Calculated properties

tetragonal AlIr2Mn2 (I4/mmm) by DFT-r2SCAN => stabilisation energy of non-collinear magnetic order with respect to the lowest-energy collinear order 4.8 meV per magnetic atom, stabilisation energy of non-collinear magnetic order at fixed crystal structure 4.0 meV per magnetic atom, noncoplanar energy gain ΔE vs. the lowest collinear or coplanar spin arrangement 0.0 meV per magnetic atom, stabilization energy of the most stable spin configuration found, collinear or not, relative to the trial's own configuration 4.8 meV per magnetic atom, spin-spin angle θij of the nearest noncollinear pair 116 °, m_net per magnetic atom (spins free to rotate) 0.00 μB
hexagonal Cr2ScMn3O9 (P6_3cm) by DFT-r2SCAN => stabilisation energy of non-collinear magnetic order with respect to the lowest-energy collinear order 4.4 meV per magnetic atom, stabilisation energy of non-collinear magnetic order at fixed crystal structure 5.8 meV per magnetic atom, noncoplanar energy gain ΔE vs. the lowest collinear or coplanar spin arrangement 0.0 meV per magnetic atom, stabilization energy of the most stable spin configuration found, collinear or not, relative to the trial's own configuration 4.4 meV per magnetic atom, spin-spin angle θij of the nearest noncollinear pair 120 °, m_net per magnetic atom (spins free to rotate) 0.00 μB
monoclinic OsFeO4 (P2/c) by DFT-r2SCAN => stabilisation energy of non-collinear magnetic order with respect to the lowest-energy collinear order 0.0 meV per magnetic atom, stabilisation energy of non-collinear magnetic order at fixed crystal structure 0.0 meV per magnetic atom, noncoplanar energy gain ΔE vs. the lowest collinear or coplanar spin arrangement 0.0 meV per magnetic atom, stabilization energy of the most stable spin configuration found, collinear or not, relative to the trial's own configuration 0.0 meV per magnetic atom, m_net per magnetic atom (spins free to rotate) 1.00 μB, μ₀M (noncollinearity allowed) 0.37 T
monoclinic Fe5Tl3O9 (C2) by DFT-r2SCAN => stabilisation energy of non-collinear magnetic order with respect to the lowest-energy collinear order 0.0 meV per magnetic atom, stabilisation energy of non-collinear magnetic order at fixed crystal structure 0.0 meV per magnetic atom, noncoplanar energy gain ΔE vs. the lowest collinear or coplanar spin arrangement 0.0 meV per magnetic atom, stabilization energy of the most stable spin configuration found, collinear or not, relative to the trial's own configuration 0.0 meV per magnetic atom, m_net per magnetic atom (spins free to rotate) 0.00 μB, μ₀M (noncollinearity allowed) 0.00 T
Li4Cr2TcO7 (P1) by r2SCAN+rVV10 => stabilisation energy of non-collinear magnetic order with respect to the lowest-energy collinear order 0.0 meV per magnetic atom, stabilisation energy of non-collinear magnetic order at fixed crystal structure 0.0 meV per magnetic atom, noncoplanar energy gain ΔE vs. the lowest collinear or coplanar spin arrangement 0.0 meV per magnetic atom, stabilization energy of the most stable spin configuration found, collinear or not, relative to the trial's own configuration 0.0 meV per magnetic atom, m_net per magnetic atom (spins free to rotate) 1.00 μB, μ₀M (noncollinearity allowed) 0.29 T
rhombohedral MnSr3AsF5 (R3m) by r2SCAN+U => stabilisation energy of non-collinear magnetic order with respect to the lowest-energy collinear order 8.3 meV per magnetic atom, stabilisation energy of non-collinear magnetic order at fixed crystal structure 8.3 meV per magnetic atom, noncoplanar energy gain ΔE vs. the lowest collinear or coplanar spin arrangement 0.0 meV per magnetic atom, stabilization energy of the most stable spin configuration found, collinear or not, relative to the trial's own configuration 12.2 meV per magnetic atom, spin-spin angle θij of the nearest noncollinear pair 120 °, m_net per magnetic atom (spins free to rotate) 0.00 μB
hexagonal FeNbB (P-62m) by DFT-r2SCAN => stabilisation energy of non-collinear magnetic order with respect to the lowest-energy collinear order 16.4 meV per magnetic atom, stabilisation energy of non-collinear magnetic order at fixed crystal structure 16.5 meV per magnetic atom, noncoplanar energy gain ΔE vs. the lowest collinear or coplanar spin arrangement 0.0 meV per magnetic atom, stabilization energy of the most stable spin configuration found, collinear or not, relative to the trial's own configuration 19.5 meV per magnetic atom, spin-spin angle θij of the nearest noncollinear pair 120 °, m_net per magnetic atom (spins free to rotate) 0.00 μB
monoclinic Fe5Na2O8 (C2) by DFT-r2SCAN => stabilisation energy of non-collinear magnetic order with respect to the lowest-energy collinear order 0.0 meV per magnetic atom, stabilisation energy of non-collinear magnetic order at fixed crystal structure 0.0 meV per magnetic atom, noncoplanar energy gain ΔE vs. the lowest collinear or coplanar spin arrangement 0.0 meV per magnetic atom, stabilization energy of the most stable spin configuration found, collinear or not, relative to the trial's own configuration 0.0 meV per magnetic atom, m_net per magnetic atom (spins free to rotate) 0.80 μB, μ₀M (noncollinearity allowed) 0.23 T